compound	functional	remark	result
single Ir adatom at a close-packed step of Pt(100)	transition-state theory on r²SCAN+rVV10	this method missed its lab check on barriers; the adatom is metastable, as it's lower once it enters or rearranges the surface; functionals disagree on its spin; the prefactor is assumed, and may be tenfold off	rate per path of descending the step by exchange (25 °C) 16000 s⁻¹; rate per path of descending the step by exchange (100 °C) 700000 s⁻¹; rate per path of descending the step by exchange (250 °C) 5.2e+07 s⁻¹; rate per path of descending the step by exchange (400 °C) 5.7e+08 s⁻¹
isolated Mn atom adsorbed at the B-type ledge of Ag(111) (triangular microfacet geometry)	transition-state theory on r²SCAN+rVV10	this method missed its lab check on barriers; the prefactor is assumed, and may be tenfold off; only a scale, as the barrier is under 3 kT	rate per path of descending the step by exchange (100 °C) 1.2e+11 s⁻¹; rate per path of descending the step by exchange (250 °C) 2.6e+11 s⁻¹; rate per path of descending the step by exchange (400 °C) 3.9e+11 s⁻¹
single adsorbed Ru atom at a B step on Ru(0001) with a triangular microfacet and an ordered W in every third edge site	transition-state theory on r²SCAN+rVV10 with PBEsol's prefactor	this method missed its lab check on barriers; the slab's magnetism may be an artefact; the added element's arrangement is assumed; the prefactor is assumed, and may be tenfold off	rate per path of descending the step by exchange (25 °C) 0.029 s⁻¹; rate per path of descending the step by exchange (100 °C) 20 s⁻¹; rate per path of descending the step by exchange (400 °C) 2.1e+06 s⁻¹